First-principles data

formula, space group, theory, ΔH_f [eV per atom]
CaSrCsO6Br, #146, SevenNet-l3i5 (machine-learned potential), -1.3